Q: What does HSE give for BeNiO2 (space group P2/m)?
A: The modulus of elasticity (HSE06) is 228 GPa, the shear modulus (HSE06) is 89 GPa and the bulk modulus of elasticity is 167 GPa.

Q: What does HSE give for rhombohedral Al<sub>3</sub>LuC<sub>3</sub> (space group R-3)?
A: The modulus of elasticity (HSE06) is 292 GPa, the shear modulus G is 123.6 GPa and the K<sub>HSE06</sub> is 153 GPa.

Q: What does HSE give for rhombohedral Al<sub>2</sub>NiGeO<sub>6</sub> (space group R3)?
A: The modulus of elasticity (HSE06) is 344 GPa, the shear modulus G is 136 GPa and the K<sub>HSE06</sub> is 242 GPa.

Task: estimate the HSE result for orthorhombic TaHfBiO<sub>6</sub> (space group Pna2<sub>1</sub>).
Answer: modulus of elasticity (HSE06) 169 GPa, shear modulus (HSE06) 71 GPa, K<sub>HSE06</sub> 91 GPa and acoustic impedance Z 41.4 MRayl